First-principles data

At the DFT-PBEsol level, O substituting for N (site 4 of 8) in GeSi2N4 (Pm) (1 in 16) shows a ΔE_sub of 0.77 eV.
According to HSE06@PBE, potassium germanium iodide (KGeI3) (R3m, No. 160) has a calculated bandgap of 1.55 eV.
At the DFT-PBE level, LuScPt2Bi2 (R3m, No. 160) shows a cell volume per atom of 24.1 A^3/atom.
According to DFT-PBE, the (11-20) surface of LiAuSn (P63/mmc) (9.5 Å film) has a mean nearest-neighbour (NN) spacing of 2.806 Å, a film thickness (nucleus to nucleus) of 7.658 Å and a minimum nearest-neighbour distance of 2.717 Å.
At the DFT (LDA) level, the (001) surface of Co2NiCu2 (Immm) (6.2 Å film) shows a DOS within ~0.2 eV of EF of 1.578 states/eV per atom, a spin polarization around the Fermi energy of -75.21 % and a maximum spin magnetic moment on a single atom of 1.768 Bohr magnetons.
According to SCAN, the (110) surface of SnSi2 (I4/mmm, No. 139) (film thickness 7.1 Å) has a work function Φ of 3.89 eV.
At the DFT (LDA) level, the (110) surface of BeFeCoSi (F-43m, No. 216) (film thickness 3.8 Å) (remark: doubtful) shows a work function Φ of 5.20 eV.
According to DFT-PBE, the (010) surface of YIn2Cu3O6 (C2/m) (10.1 Å film) has a calculated bandgap of 0.78 eV.
According to DFT-r2SCAN, the neutral arsenic vacancy (V(As)) (next to 1 Ga and 3 In) in In3Ga2P3As2 (Cm, No. 8) (supercell of 30 atoms) has an average outward displacement of the defect's nearest neighbors of -0.255 Å and a maximum host-atom displacement of 0.486 Å.
According to DFT-PBE, spinel cadmium thioaluminate has a speed of sound (longitudinal, polycrystalline) of 5.959 km/s, a transverse elastic wave velocity in the polycrystal of 3.103 km/s and a Debye temperature from elastic constants of 381.5 K.
At the HSE06@PBE level, an isolated sheet of Bi2Sb2STe5 (Pm, No. 6) (3-layer slab) shows a calculated lowest direct band-gap energy E_dir of 0.608 eV.
At the DFT-PBEsol level, the neutral hydrogen vacancy (V(H)) (next to 2 In) in BiInH6 (P4/mmm, No. 123) (32-atom simulation cell, with respect to the elemental phases) shows an energy of formation of -0.27 eV.
According to DFT-PBE, the neutral tungsten vacancy (V(W)) in TaWSe4 (P-6m2, No. 187) (24-atom simulation cell, with respect to the elemental phases) (remark: doubtful: it includes the strain energy of another functional's geometry) has an energy of formation of 4.43 eV.
According to MACE-MPA-0 (machine-learned potential), a neutral cobalt-on-platinum antisite defect (Co(Pt)) in CoPtSi4 (R-3m, No. 166) (24-atom simulation cell, with respect to the elemental phases) has an energy of formation of 0.21 eV.
According to DFT-r2SCAN, Cu2Sb-type manganese aluminum germanide (P4/nmm, No. 129) has a DOS within ~0.2 eV of EF of 0.344 states/eV per atom, a spin polarization around the Fermi energy of 40.45 % and a maximum spin magnetic moment on a single atom of 2.432 Bohr magnetons. Measurements on it find an ordered moment of 1.7 μB (Cu2Sb type, for Mn, M(I) site).
At the MACE-MPA-0 (machine-learned potential) level, molybdenum-site indium (In(Mo)) in MoSiC2 (P-4m2, No. 115) (1-in-8 replacement) shows a ΔE_sub of 0.81 eV.
According to DFT-PBE, Co3NiB2 (Fmm2) has a cell volume per atom of 8.7 A^3/atom.
At the PBE+D3(BJ) level, an isolated sheet of α-bismuth(III) telluride (1-layer-thick film) shows an ionization potential of 5.37 eV. In experiments on Bi2Te3 (R-3m), the ionisation energy is 5.3 eV (photoemission threshold).
According to optB88-vdW, an isolated sheet of Sn5Ge5H4 (outermost H replaced by F) has a work function Φ of 7.02 eV.
At the DFT-r2SCAN level, silicon-site aluminum (Al(Si)) in ZrSiC2 (R3m, No. 160) (1-in-7 replacement) shows a lattice parameter a of 3.331 Å, a unit cell dimension c of 16.85 Å, a ⟨dNN⟩ (dopant site, 4-fold coordination) of 2.115 Å and a per-atom volume change ΔV/V0 of 1.021 %.
According to DFT (LDA), the (11-20) surface of AlCu (R-3m, No. 166) (film thickness 5.5 Å) has a DOS within ~0.2 eV of EF of 0.412 states/eV per atom.
According to DFT-PBEsol, the (010) surface of alpha-lead(II) fluoride (film thickness 5.8 Å) has a surface energy σ of 0.34 J m-2.
According to DFT-PBEsol, carbon-site phosphorus (P(C)) in hexagonal tungsten carbide (1-in-18 replacement) has a lattice parameter a of 2.922 Å, a unit cell dimension c of 2.853 Å, a ⟨dNN⟩ (dopant site, 6-fold coordination) of 2.304 Å and a per-atom volume change ΔV/V0 of 2.216 %.
At the DFT-r2SCAN level, a neutral As vacancy (next to 3 Ga and 1 In) in In2GaAs3 (P3m1) (24-atom cell, from the pure elements) shows an energy of formation of 2.94 eV.
According to DFT (LDA), the (11-20) surface of Ga2Al2P3As (R3m, No. 160) (film thickness 9.8 Å) has a calculated lowest direct band-gap energy E_dir of 1.284 eV.
At the DFT (LDA) level, the neutral boron vacancy (V(B)) (4-fold site) in B2NP (P3m1, No. 156) (36-atom simulation cell, with respect to the elemental phases) (remark: doubtful: it includes the strain energy of another functional's geometry) shows an energy of formation of 0.81 eV.
According to DFT-PBEsol, the (11-20) surface of NaInSe2 (R-3m, No. 166) (film thickness 4.0 Å) has a CBM depth below vacuum of 3.39 eV.
According to DFT-PBE, a (111)-oriented slab of La2MnGa6 (~10 Å thick, indexed on the ordered crystal's axes) has a net magnetization of 0.23 μB per atom.
At the DFT-PBEsol level, an isolated sheet of WMo2S4Se2 shows a lattice parameter a of 3.185 Å, a b lattice parameter of 16.51 Å, a mean nearest-neighbour (NN) spacing of 2.417 Å, a thickness t measured between outermost atomic centres of 3.462 Å and a mean interatomic distance between selenium and its 3 nearest neighbouring atoms of 2.520 Å.
According to DFT-PBE, the (110) surface of Mg4ZnO5 (I4/m, No. 87) (film thickness 14.2 Å) (remark: doubtful: it includes the strain energy of another functional's geometry) has a surface energy σ of 1.62 J m-2.
According to DFT-PBE, the (100) surface of CoAuGeSi (Pmn2_1, No. 31) (film thickness 7.1 Å) has a calculated bandgap of 0.00 eV.
According to RPBE+D3, neutral interstitial lithium (Li(i)) in AlGaMgO4 (R3m, No. 160) (28-atom simulation cell, with respect to the elemental phases) (remark: doubtful: it includes the strain energy of another functional's geometry) has an energy of formation of 1.41 eV.